Simulation summary

- reaction Rh(cod)(Cp)* → Rh(cyclo[CH2CH2CHCHCH2CHCHCH])(Cp)* + H* on Rh(211) precovered with 7.9 O per nm², 1.78 nm² cell, cod: 1,5-cyclooctadiene: rev-vdW-DF2 (remark: the barrier may be too high, as the path starts above the reactants' lowest state; the layer rearranges into a higher form than its reference, and a lower one may exist) d$_{TS}$(C-H), breaking bond 1.48 Å, magnitude of the TS imaginary frequency with the slab atoms held fixed 529 cm⁻¹, Q$_{ads}$^TS (Bader, net) 0.37 e, ZPE correction to E$_a$,fwd -0.09 eV